compound; system; method; remark; result
methylated amorphous SiO2 (a model of SiOCH), with 2.8 Si-CH3 and 1.4 OH per nm²; "reaction O-H* + CoCp2 → O-Co(C5H5)* + CpH (CoCp2 = bis(cyclopentadienyl)cobalt) at a full inhibitor layer of acetic acid (bound by AcOH + OH* → C2H3O2* + H2O; 0.7 per nm²), 1.45 nm² cell, gas at 10 Pa"; transition-state theory on HSE06-D3(BJ)//r²SCAN+rVV10; "not checked against measurements; its electronic state is in doubt; one patch of a glass that a learned potential made; the slab may have a lower form; with estimated vibrations"; "−k_B d ln k_des/d(1/T) of the gaseous product at 250 °C 0.81 eV; log10 of the desorption rate constant of the gaseous product in s⁻¹ at 250 °C 11.4"
amorphous HfO2 with 6.7 OH per nm²; reaction OH* + BuNH2 → C4H10N* + H2O (BuNH2 = butylamine), 1.19 nm² cell, gas at 10 Pa; transition-state theory on ωB97M-V//r²SCAN+rVV10; "not checked against measurements; one patch of a glass that a learned potential made"; "−k_B d ln k_des/d(1/T) of the gaseous product at 250 °C 0.69 eV; log10 of the desorption rate constant of the gaseous product in s⁻¹ at 250 °C 10.1"
OH-terminated amorphous Al2O3 (7.2 OH nm⁻²); reaction O-H* + SiPh(OMe)3 → O-SiPh(OMe)2* + MeOH (SiPh(OMe)3 = trimethoxy(phenyl)silane), lateral cell area 2.22 nm², under 10 Pa of gas; transition-state theory on r²SCAN+rVV10; "not checked against measurements; one patch of a glass that a learned potential made; the slab has a lower form; with estimated vibrations"; "−k_B d ln k_des/d(1/T) of the gaseous product at 250 °C 0.71 eV; log10(ν_des / s⁻¹) of the gaseous product at 250 °C 16.6; log10 of the desorption rate constant of the gaseous product in s⁻¹ at 250 °C 9.8"